Simulation summary

crystal  functional  d(ad–Ir), shortest, most stable site [Å]  height above the topmost atom of the clean surface at the most stable adsorption site [Å]  atoms-in-molecules (AIM) charge at the lowest-energy site [e]  size of the adatom's Hirshfeld spin moment at its lowest-energy binding site [μ_B]  energy in the hcp hollow less that in the fcc hollow [eV]
B/Ir(111) (single adatom)  r²SCAN+rVV10  2.00  1.19  0.50  0.00  -0.290